formula & symmetry & system & theory & remark & magnetic moment [μB/atom] \\
\hline
Mn2CrTiS6 & R3 & - & HSE06 hybrid DFT & not the ground state & 1.20 \\
Ni$_4$Cu$_3$ & I4/mmm & - & HSE06 hybrid DFT & - & 0.44 \\
KNaPuCl$_6$ & Cm & under biaxial strain of +3% in the (001) plane, other dimensions fixed & HSE06 hybrid DFT & - & 0.44 \\
UCu$_2$P$_2$ & P$\bar{3}$m1 & - & TM & - & 0.40 \\
BaOsFeO$_6$ & P$\bar{3}$1m & - & r2SCAN meta-GGA & - & 0.38 \\
CdMnOS & P4/nmm & - & DFT (PBEsol) & not the ground state & 1.09 \\
VMoF$_6$ & R$\bar{3}$ & - & DFT (PBEsol) & - & 0.62 \\
CoPt2 & I4/mmm & +1% biaxial strain in the (001) plane & DFT-LDA & - & 0.84 \\
NbCo2Ge & Fm-3m & - & DFT-LDA & - & 0.35 \\
Ta2VSnSe8 & P3m1 & -3% uniaxial strain along [11-20], other dimensions held & optB88-vdW & - & 0.09 \\
BaRhBiO$_6$ & P312 & - & DFT (PBEsol) & - & 0.22 \\
Co$_2$CuIn$_2$ & I4/mmm & -2.4% axial strain in the [100] direction & PBEsol+SOC & - & 0.59 \\
Co$_7$Ni$_2$Cu & P3m1 & P = 12 GPa & DFT (PBEsol) & - & 1.19 \\
RhCo$_7$ & Fm$\bar{3}$m & (001)-plane biaxial strain: +1.5% & r2SCAN meta-GGA & - & 1.75 \\
Ti$_2$Fe$_2$RhPdAl$_2$ & P$\bar{4}$m2 & - & DFT-LDA & - & 0.00 \\
Ti2Fe2Ir2SnAl & P-4m2 & -2% uniaxial strain along [110] & r2SCAN meta-GGA & - & 0.13 \\
CmPt$_2$ & Fd$\bar{3}$m & - & DFT (PBEsol) & - & 2.31 \\
CrS & P6$_3$/mmc & in the CrSe lattice & DFT (PBEsol) & - & 1.81 \\
NbMoRuCo & F-43m & -1.2% uniaxial strain along [111] & AM05 & - & 0.14 \\
CaFe$_2$Si$_2$ & I4/mmm & -3% uniaxial deformation along [001], cell otherwise fixed & PBEsol+SOC & - & 0.20 \\
CrCl$_6$ & P$\bar{3}$1m & - & r²SCAN+D3(BJ) & - & 0.00 \\
Fe$_7$InN$_2$ & Fm$\bar{3}$m & (001)-plane biaxial strain: +0.75% & HSE06 hybrid DFT & doubtful & 1.85 \\
ScTi2BiO6 & I4mm & - & WC & - & 0.17 \\
Hf$_2$Fe$_2$Ir$_4$CoNi$_3$Ga$_4$ & Fmm2 & - & mBEEF & - & 0.53 \\